First-principles data

We ran DFT-HSE06 on the sodium magnesium zirconium selenide Na2MgZrSe4 in P2/m and found that its volume is 23.0 Å³/atom. When a neutral aluminum antisite on the nickel site (Al(Ni)) in intermetallic Nb2NiAl3 in P6_3/mmc (cell size N_atoms = 36) is calculated with DFT-HSE06 (remark: doubtful: the average over energy may be far from the value at the Fermi level itself, and can even change the other way), the density of states within about 0.4 eV of the Fermi level is 0.288 states/eV per atom.